Crystal & Space group & Case & Method & Calculated widest band gap in the vicinity of the Fermi level [eV] & Calculated HOMO-LUMO energy gap ΔE$_{HL}$ [eV] \\
\hline
GaBP$_2$ & P-4m2, No. 115 & - & CAM-B3LYP & 3.879 & 3.879 \\
Zn$_7$S$_4$Se$_3$ & Cm, No. 8 & neutral vacancy on the Se sublattice (site 3 of 3), supercell size: 28 atoms & r²SCAN+SOC & 1.758 & 1.758 \\
calcium metasilicate-walstromite & - & Sn substitutional on Si (site 1 of 3), site fraction 1/6 & HSE06 hybrid DFT & 5.307 & 5.307 \\
KAg$_3$ZrSe$_4$ & P-43m, No. 215 & S substitutional on Se, site fraction 1/16 & HSE06 hybrid DFT & 2.125 & 2.125 \\